Computed values

Within RPBE, cubic perovskite SrMnO₃ (remark: not the ground state; doubtful) is found to have a density of states within about 0.2 eV of the Fermi level of 0.367 states/eV per atom and a spin polarisation near the Fermi level of 62.73 %.

O4 Si1 Sn1 [Cmmm] was studied in DFT-r2SCAN, where its volume equals 9.9 Å³/atom.